Mg₃TeO₆ (Ia3̄)
functional: r2SCAN
energy of formation: -2.31 eV/atom

KCd₆ScTe₈ (P3̄m1)
functional: r2SCAN+rVV10
energy of formation: -0.73 eV/atom

NaPbBiTe₃ (Imm2)
functional: r2SCAN
energy of formation: -0.58 eV/atom

RuTa₃Se₈ (Imm2)
functional: vdW-DF3-opt2
energy of formation: -0.71 eV/atom

Li₂PtAl₃O₆ (R3̄m)
functional: r2SCAN
energy of formation: -2.71 eV/atom

Hf₂Co₂SnSb (I4̄2d)
functional: r2SCAN
energy of formation: -0.51 eV/atom

CaZr2O2N2 (R-3m)
functional: rev-vdW-DF2
energy of formation: -2.55 eV/atom

BaCaFeN₂ (C2/m)
functional: r2SCAN
energy of formation: -0.76 eV/atom

Sr4ONH2 (R-3m)
functional: r2SCAN+rVV10
energy of formation: -1.17 eV/atom

PtSbAs (P2₁3)
functional: r2SCAN
energy of formation: -0.54 eV/atom

Sc₁₈O₄N₁₃H (P4/mmm)
functional: r2SCAN
energy of formation: -2.36 eV/atom

Bi₈SiF₆ (P1)
functional: r2SCAN
energy of formation: -1.53 eV/atom